First-principles data

Calculations on Hf2InN (space group R3m) with r²SCAN yield an atomic volume of 17 Å^3/atom.

With vdW-DF2, we obtain for ordered LaNiAs0.5P0.5 (space group Amm2) an atomic volume of 22 Å^3/atom.

With HSE, we obtain for TaNb2C3 (space group P-62c) an atomic volume of 12 Å^3/atom.

With r²SCAN, we obtain for RbSrBi (space group P4/nmm) an electron band mass of 0.19 mₑ.

Calculations on KAgO2 (space group C2/c) with HSE yield a theoretical VBM–CBM gap of 3.0 eV.

Calculations on Sn (space group Cmcm) with GGA-PBEsol yield a theoretical VBM–CBM gap of 0.0 eV. Experimentally, Sn (α, Fd-3m) has a band gap of 0.0 eV (300 K).

With LDA, we obtain for Y2FeZnO6 (space group R-3) (with the lattice vectors of La2FeZnO6) a density of states N(E) averaged over approximately E_F ± 0.2 eV of 0.603 states/eV per atom, a spin polarization ratio near the Fermi energy of -100 % and a maximum spin magnetic moment on a single atom of 1.704 μB.

With r²SCAN, we obtain for Hf2TiN3 (space group Immm) a lowest Γ-point phonon frequency excluding acoustic modes (imaginary reported as negative) of 131.9 cm^-1.